{"formula": "antiperovskite Ti3InC", "sg": "Pm-3m", "xc": "DFT (r2SCAN)", "temperature coefficient of resistivity at 300 K [% per K]": 0.39, "electrical resistivity at 77 K [uOhm cm]": 5.2, "electrical resistivity ρ at 300 K of a 8 nm wire oriented along the most favourable of the three axes [uOhm cm]": 66, "current-weighted electron mean free path at 300 K [nm]": 4.0, "τ_Drude (300 K) [fs]": 14, "Wiedemann–Franz estimate of κe at T = 300 K [W/mK]": 17}